DFT results

We ran DFT-PBEsol on OTi6 (P-31m) and found that its minimum optical phonon frequency ω_min at the Γ point (imaginary modes negative) is 145.6 cm-1.
We ran DFT-PBEsol on CuIrZr4 (Cmmm) and found that its minimum optical phonon frequency ω_min at the Γ point (imaginary modes negative) is 61.14 cm-1.
We ran DFT (r2SCAN) on BaNbO6Ta (Cm) (+1.5% [001] uniaxial strain) and found that its minimum optical phonon frequency ω_min at the Γ point (imaginary modes negative) is 82.42 cm-1, its average high-frequency dielectric constant is 3.753 and its directionally averaged long-wavelength refractive index is 1.937.
When La3N3Zn (P4/mmm) is calculated with DFT-PBEsol, the minimum optical phonon frequency ω_min at the Γ point (imaginary modes negative) is 94.06 cm-1.
We ran DFT (r2SCAN) on TaNbMo6 (P4/mmm) (+1% biaxial strain in the (100) plane) and found that its minimum optical phonon frequency ω_min at the Γ point (imaginary modes negative) is 125.6 cm-1.
When SrCo2Pb2 (I4/mmm) is calculated with DFT-PBEsol, the minimum optical phonon frequency ω_min at the Γ point (imaginary modes negative) is 50.36 cm-1.
We ran AM05 on HNaSi (P21/m) and found that its minimum optical phonon frequency ω_min at the Γ point (imaginary modes negative) is 127.0 cm-1.
When Hf3Se5Te3Zr (P3m1) is calculated with r²SCAN+rVV10, the minimum optical phonon frequency ω_min at the Γ point (imaginary modes negative) is 14.35 cm-1.
We ran SevenNet-0 (machine-learned potential) on rock-salt PbTe (Fm-3m) (+3.6% [111] uniaxial strain) and found that its minimum optical phonon frequency ω_min at the Γ point (imaginary modes negative) is 37.93 cm-1.
When Cs2O4W (I-42m) is calculated with HSE12, the minimum optical phonon frequency ω_min at the Γ point (imaginary modes negative) is 37.95 cm-1.
When Ge3LaPt (I4mm) is calculated with DFT-PBEsol, the minimum optical phonon frequency ω_min at the Γ point (imaginary modes negative) is 78.26 cm-1, the 300 K lattice-scattering resistivity in the basal plane is 14.50 micro-ohm cm, the e-ph resistivity at room temperature (I ∥ c) is 40.21 micro-ohm cm, the total EPC strength λ is 0.326 and the electron mean free path at room temperature is 11.05 nm.
When Ni2TaW3 (Fmm2) is calculated with SevenNet-l3i5 (machine-learned potential), the minimum optical phonon frequency ω_min at the Γ point (imaginary modes negative) is 88.13 cm-1.
When N3WY (R3c) (pressurized to 2.5 GPa) is calculated with DFT (r2SCAN), the minimum optical phonon frequency ω_min at the Γ point (imaginary modes negative) is 125.0 cm-1, the average high-frequency dielectric constant is 11.08 and the directionally averaged long-wavelength refractive index is 3.328.
We ran DFT (r2SCAN) on BeZn4Se4Te (Cm) and found that its minimum optical phonon frequency ω_min at the Γ point (imaginary modes negative) is 53.86 cm-1, its average high-frequency dielectric constant is 6.587 and its directionally averaged long-wavelength refractive index is 2.567.
We ran hybrid DFT (HSE06) on Ag3La2Sc (P4/mmm) and found that its minimum optical phonon frequency ω_min at the Γ point (imaginary modes negative) is 54.14 cm-1.
When AlAs2Ga2InN2 (Pm) is calculated with PET-OMat-S (machine-learned potential), the minimum optical phonon frequency ω_min at the Γ point (imaginary modes negative) is 38.06 cm-1.